Simulation summary

The neutral tellurium vacancy in Sr5Bi2Te2 (P21/c) (Te-rich) was studied in r2SCAN+rVV10, where its energy of formation equals 4.45 eV.
Within r2SCAN+D4, Li14Pt5B10C10 (R-3m) is found to have a mean atomic volume of 8.9 Å^3/atom.
Within r2SCAN+rVV10, Ca3SiO (Pm-3m) is found to have a net magnetization of 0.00 μB per atom.
Within DFT (r2SCAN), Y2GaIrW2O12 (P21) is found to have a B0 of 184 GPa.
Within DFT (r2SCAN), the (110) surface of Ni3SnN (Pm-3m) (no spin) is found to have a surface formation energy of 0.86 J m-2.
a ThP2O7(001) slab (P21) was studied in DFT (r2SCAN), where its surface formation energy equals 0.70 J m-2.
Ir2ReO6 (P42/mnm) was studied in DFT (r2SCAN), where its B0 equals 290 GPa.
Li6TaSb17O48 (C2/m) was studied in the study of doping limits (r2SCAN, against HSE06's band edges), where its p-type Fermi level limit above Ev equals 1.58 eV and its depth of the n-type pinning level below the bottom of the conduction band equals -1.67 eV.
TiO2 (Imma) was studied in r2SCAN+U, where its B0 equals 137 GPa. When TiO2 (rutile, P42/mnm) is measured, the bulk modulus is 206 GPa.
Within HSE06+D3, AlTe (R3m) is found to have a mean atomic volume of 29.3 Å^3/atom.
Within r2SCAN+rVV10, the (100) surface of In3BiTe (P21/m) is found to have a surface formation energy of 0.39 J m-2.
Within DFT (r2SCAN), a Ti2BN(0001) slab (R-3m) is found to have a surface formation energy of 2.56 J m-2.
an ordered Mg0.5Zn0.5O(010) slab (Pmc21) was studied in r2SCAN+rVV10, where its VBM depth below vacuum (semi-local functional) equals 6.71 eV and its electron affinity Eea calculated with a semilocal XC functional equals 4.08 eV.
Within DFT (r2SCAN), VSb2 (I4/mcm) is found to have a mass density of 7.60 g/cm3, a decomposition energy (negative if stable) of 98 meV atom⁻¹, a cohesive energy per atom of 3.32 eV per atom and a DOS(EF) of 0.45 per eV per atom.
Within r2SCAN+U, LiMnPO4 (Pnma) is found to have a calculated band gap Eg of 4.30 eV.
Ba3Bi2O (Cmcm) was studied in r2SCAN+rVV10, where its B0 equals 33 GPa.
Within r2SCAN+rVV10, Zr2Si2Te3S4 (P-1) is found to have a formation energy from the elements of -0.99 eV per atom.
Within DFT (r2SCAN), the neutral tantalum vacancy in Ta33Ni7Si8 (I422) is found to have a vacancy-induced Δμ_tot of 0.00 μB.
Within hybrid DFT (HSE06), CaLu2O4 (Fd-3m) is found to have a calculated smallest valence-to-conduction band separation at the same k-point of 5.53 eV and a calculated Eg^SOC of 5.42 eV.
The (100) surface of Sc3Al5O12 (Ia-3d) was studied in DFT (r2SCAN), where its surface formation energy equals 1.82 J m-2.
Within DD-r2SCANH with spin-orbit coupling, MgCdSn2As4 (I-4) is found to have a calculated band gap Eg of 0.78 eV.
Within r2SCAN+U, Cu3Ga2W2O12 (Pn-3) is found to have a net magnetization of 0.00 μB per atom.
Within hybrid DFT (HSE06), CdZn3Te4 (I-42m) is found to have a calculated band gap Eg of 1.99 eV.
Within DFT (r2SCAN), Ba2Pt2AgZn (P-4m2) is found to have a formation energy from the elements of -0.55 eV per atom.